The As_Ge defect in TaGe (space group P2₁3, cubic) (1 of 16 replaced) was studied in r2SCAN, where its substitutional energy equals -0.5 eV.

titanium monosulphide (space group P6̄m2, hexagonal) was studied in PBEsol, where its DOS near EF (about ±0.4 eV) equals 0.313 states/eV per atom.

Within PBEsol, Hf2NbZr3GeSi2 (space group Amm2) (remark: doubtful: the cell and its end members may not have kept one structure) is found to have a ΔE_mix vs. P6̄2m Hf₃Zr₃GeSi₂ and P6̄2m Nb₃Zr₃GeSi₂ of -10.87 meV/atom.

V₅Co₈(101̄1) surface (space group R3̄m, rhombohedral) (thickness t = 7.8 Å) was studied in PBEsol (remark: doubtful: the cells may be in different spin or electronic states, so their differences needn't come from the stated change), where its magnetic moment equals 0.1 μ_B/atom.

HfZrSbAs (space group P-3m1) was studied in PBEsol, where its theoretical band gap equals 0.0 eV.

rhodium bromide (space group C2/m, monoclinic) was studied in r²SCAN+D3(BJ), where its atomic volume equals 26 Å^3/atom.

An atomically thin sheet of NbMn₂S₆ (space group C2/m, monoclinic) (1 monolayer) was studied in LDA, where its DOS near EF (about ±0.2 eV) equals 0.464 states/eV per atom, its spin polarisation near the Fermi level equals -65.93 % and its largest on-site spin moment equals 2.455 μB.

Ca₂Cu₂Ga(010) surface (space group C2/c, monoclinic) (thickness t = 5.6 Å) was studied in HSE06, where its theoretical band gap equals 0.0 eV.

MgPt₂Si₂ (space group C2/m, monoclinic) was studied in r2SCAN, where its DOS near EF (about ±0.4 eV) equals 0.263 states/eV per atom.

The (100) surface of Ruddlesden-Popper Sr2TiO4 (space group I4/mmm) (3.9 Å film) was studied in r²SCAN+SOC, where its VBM depth below vacuum equals 4.3 eV.

ordered In₀.₂Ga₀.₈Sb(100) surface (space group Imm2, orthorhombic) (thickness t = 6.6 Å) was studied in HSE06 (remark: doubtful: it includes the strain energy of another functional's geometry), where its γ_surf equals 0.5 J/m².

The Nb_Mg defect in magnesium metasilicate post-perovskite (space group Cmcm, orthorhombic) (1 of 12 replaced) was studied in HSE06, where its theoretical largest Eg near the Fermi energy equals 4.373 eV, its theoretical highest occupied to lowest unoccupied eigenvalue gap equals 2.240 eV, its net spin magnetic moment per cell equals 1 μB and its largest on-site spin moment equals 0.595 μB. In the lab, undoped MgSiO3 (enstatite, Pbca) shows a band gap of 8.8 eV (300 K, normal-incidence specular reflectance).

Within HSE06, MgHgSe2 (space group P1) is found to have a cell parameter a of 4.063 angstrom, a unit-cell parameter b of 6.705 angstrom and a lattice constant c of 8.153 angstrom.

The (10-10) surface of Co5Ni (space group P-62m) (7.4 Å film) was studied in r²SCAN+rVV10, where its magnetic moment equals 1.7 μ_B/atom.

Within HSE06, the Vac_Na (q = 0) defect in RbNaMg₂P₂ (space group P4mm, tetragonal) (supercell size: 24 atoms) is found to have a theoretical largest Eg near the Fermi energy of 1.777 eV, a theoretical highest occupied to lowest unoccupied eigenvalue gap of 0.000 eV and a largest on-site spin moment of 0.090 μB.

Within mBEEF, RbTlIn₂I₃Cl (space group Pm, monoclinic) (remark: doubtful: the cell and its end members may not have kept one structure) is found to have a ΔE_mix vs. P2/m RbTlIn₂I₄ and P2/m RbTlIn₂Cl₄ of 11.80 meV/atom.